DFT results

- Cl2FLu in C2/c, under 4 GPa: GGA-PBEsol wavenumber of the lowest-lying optical phonon at the Brillouin zone centre (negative if imaginary) 88.54 cm⁻¹, ε_∞ (isotropic average) 3.763, isotropically averaged refractive index n(λ → ∞) 1.940
- AlO2SSb in P4mm: r²SCAN wavenumber of the lowest-lying optical phonon at the Brillouin zone centre (negative if imaginary) -56.85 cm⁻¹